Simulation summary

formula  method  E_form [eV atom⁻¹]
spinel-type potassium cadmium cyanide  revPBE+D3  -0.04